DFT (r2SCAN) predicts that S substituting for As in MgZnSn2As4 (I-4) (1 in 16) has a lattice constant a of 5.975 Å, a lattice constant c of 11.87 Å, a mean distance from the doped site to its 4 nearest neighbours of 2.577 Å and a change in volume per atom of 0.104 %.

DFT (r2SCAN) predicts that a substitutional Mo impurity at the Hg site (Mo_Hg) in stannite SnHgCu2Te4 (1 in 4) has a lattice constant a of 6.260 Å, a lattice constant c of 12.30 Å, a mean distance from the doped site to its 4 nearest neighbours of 2.621 Å and a change in volume per atom of -0.551 %.

DFT (r2SCAN) predicts that vanadium tungsten oxide (VW4O12) (No. 139) has a lattice constant a of 7.528 Å and a lattice constant c of 7.263 Å.

DFT (r2SCAN) predicts that Pd substituting for Cu (12-fold site) in Cu7Al6 (R-3m) (1 in 28) has a lattice constant a of 4.903 Å, a lattice constant c of 25.21 Å, a mean distance from the doped site to its 12 nearest neighbours of 2.645 Å and a change in volume per atom of 0.742 %.

DFT (r2SCAN) predicts that Hf2Mn3Fe intermetallic (No. 166) has a lattice constant a of 4.985 Å and a lattice constant c of 12.02 Å.

DFT (r2SCAN) predicts that SnCu2S2Se (No. 8) has a lattice constant a of 6.729 Å, a lattice constant b of 11.64 Å and a lattice constant c of 6.450 Å.

DFT (r2SCAN) predicts that Ag substituting for Y (8-fold site) in Y5Si3 (P63/mcm) (1 in 30) has a lattice constant a of 8.451 Å, a lattice constant c of 6.353 Å, a mean distance from the doped site to its 8 nearest neighbours of 3.072 Å and a change in volume per atom of -0.847 %.

DFT (r2SCAN) predicts that As substituting for Se in MgAl2Se4 (I-4) (1 in 20) has a lattice constant a of 5.781 Å, a lattice constant c of 10.78 Å, a mean distance from the doped site to its 3 nearest neighbours of 2.481 Å and a change in volume per atom of 0.595 %.

DFT (r2SCAN) gives Al6InP4As3 (No. 160) a lattice constant a of 3.975 Å and a lattice constant c of 68.28 Å.

DFT (r2SCAN) gives rubidium copper trichloride (No. 15) a lattice constant a of 12.11 Å, a lattice constant b of 6.941 Å and a lattice constant c of 12.37 Å.

DFT (r2SCAN) predicts that a substitutional Nb impurity at the Ta site (Nb_Ta) (site 2 of 2) in TaIr intermetallic (No. 51) (8.33% Nb) has a lattice constant a of 13.77 Å, a lattice constant b of 2.862 Å, a lattice constant c of 4.828 Å, a mean distance from the doped site to its 12 nearest neighbours of 2.822 Å and a change in volume per atom of 0.005 %.

DFT (r2SCAN) gives Y5Ni2Sn intermetallic (No. 69) a lattice constant a of 10.89 Å, a lattice constant b of 10.89 Å and a lattice constant c of 13.31 Å.

DFT (r2SCAN) predicts that a substitutional Au impurity at the Ge site (Au_Ge) in stannite CZGS (No. 121) (1 in 4) has a lattice constant a of 5.320 Å, a lattice constant c of 10.57 Å, a mean distance from the doped site to its 4 nearest neighbours of 2.402 Å and a change in volume per atom of 0.952 %.

DFT (r2SCAN) gives a substitutional Zr impurity at the Ti site (Zr_Ti) in strontium titanium fluoride (SrTiF5) (No. 15) (1 in 4) a lattice constant a of 6.816 Å, a lattice constant b of 7.255 Å, a lattice constant c of 7.701 Å, a mean distance from the doped site to its 6 nearest neighbours of 2.024 Å and a change in volume per atom of 1.764 %.

DFT (r2SCAN) predicts that a substitutional As impurity at the Sb site (As_Sb) in magnesium platinum antimonide (Mg2Pt5Sb) (No. 55) (1 in 4) has a lattice constant a of 5.654 Å, a lattice constant b of 11.07 Å, a lattice constant c of 4.030 Å, a mean distance from the doped site to its 12 nearest neighbours of 2.820 Å and a change in volume per atom of -1.080 %.

DFT (r2SCAN) predicts that platinum gallium silicide (Pt4GaSi) (No. 123) has a lattice constant a of 4.054 Å and a lattice constant c of 5.780 Å.

DFT (r2SCAN) predicts that Li substituting for Cd (site 2 of 4) in MgCd4S2Se3 (Cm) (1 in 12) has a lattice constant a of 7.266 Å, a lattice constant b of 4.198 Å, a lattice constant c of 17.55 Å, a mean distance from the doped site to its 4 nearest neighbours of 2.501 Å and a change in volume per atom of -1.415 %.

DFT (r2SCAN) predicts that a substitutional B impurity at the N site (B_N) (4-fold site) in niobium nitride (Nb4N5) (No. 87) (1 in 20) has a lattice constant a of 6.946 Å, a lattice constant c of 4.256 Å, a mean distance from the doped site to its 4 nearest neighbours of 2.113 Å and a change in volume per atom of 1.371 %.

DFT (r2SCAN) gives TiBaP2S8 (No. 147) a lattice constant a of 5.966 Å and a lattice constant c of 8.645 Å.

DFT (PBEsol) gives hafnium manganese arsenide (Hf6MnAs2) (No. 189) a lattice constant a of 7.376 Å, a lattice constant c of 3.501 Å, a density of 12.84 g/cm³, a mean distance to the nearest neighbour of 2.699 Å and a mean distance from As to its 9 nearest neighbours of 2.834 Å.

DFT (r2SCAN) predicts that a substitutional Te impurity at the As site (Te_As) in SnMgPAs (No. 24) (1 in 8) has a lattice constant a of 5.941 Å, a lattice constant b of 6.077 Å, a lattice constant c of 11.88 Å, a mean distance from the doped site to its 4 nearest neighbours of 2.835 Å and a change in volume per atom of 1.974 %.

DFT (r2SCAN) predicts that Rb substituting for K in KCuO (I4/mmm) (1 in 12) has a lattice constant a of 9.282 Å, a lattice constant c of 5.519 Å, a mean distance from the doped site to its 4 nearest neighbours of 2.845 Å and a change in volume per atom of 1.001 %.

DFT (r2SCAN) predicts that P substituting for S (next to 2 Th) in Cs2ThH2S4 (P-1) (1 in 16) has a lattice constant a of 4.186 Å, a lattice constant b of 7.567 Å, a lattice constant c of 9.259 Å, a mean distance from the doped site to its 2 nearest neighbours of 2.845 Å and a change in volume per atom of 0.306 %.

DFT (r2SCAN) predicts that PtNiCu2 intermetallic (No. 123) has a lattice constant a of 3.653 Å and a lattice constant c of 3.686 Å.

DFT (r2SCAN) gives a substitutional Sc impurity at the Ti site (Sc_Ti) in TiMnPtAl intermetallic (No. 216) (1 in 8) (remark: doubtful) a lattice constant a of 6.035 Å, a mean distance from the doped site to its 8 nearest neighbours of 2.660 Å and a change in volume per atom of 1.031 %.

DFT (r2SCAN) predicts that Hf4BC3 (No. 221) has a lattice constant a of 4.675 Å.

DFT (PBEsol) gives a substitutional Bi impurity at the S site (Bi_S) (site 2 of 3) in germanium(IV) sulfide (No. 43) (1 in 24) a lattice constant a of 11.22 Å, a lattice constant b of 22.39 Å, a lattice constant c of 8.184 Å, a mean distance from the doped site to its 2 nearest neighbours of 2.721 Å and a change in volume per atom of 3.658 %.

DFT (r2SCAN) gives Zr5NbC6 (C2/m) a lattice constant a of 5.719 Å, a lattice constant b of 9.902 Å and a lattice constant c of 5.716 Å.

DFT (r2SCAN) predicts that Ga2Na2O2SSe (No. 6) has a lattice constant a of 5.647 Å, a lattice constant b of 3.734 Å and a lattice constant c of 7.252 Å.

DFT (r2SCAN) gives a substitutional Sn impurity at the As site (Sn_As) (12-fold site) in Mg5Ca2As3N2 (No. 139) (1 in 12) a lattice constant a of 4.234 Å, a lattice constant c of 23.68 Å, a mean distance from the doped site to its 12 nearest neighbours of 3.154 Å and a change in volume per atom of 1.050 %.

DFT (PBEsol) gives scandium(III) telluride (No. 2) a lattice constant a of 4.039 Å, a lattice constant b of 7.124 Å and a lattice constant c of 10.23 Å.

DFT (r2SCAN) gives a substitutional Ca impurity at the Sn site (Ca_Sn) in NiAs-type SnIr (No. 194) (2.78% Ca) a lattice constant a of 3.991 Å, a lattice constant c of 5.652 Å, a mean distance from the doped site to its 6 nearest neighbours of 2.875 Å and a change in volume per atom of 0.423 %.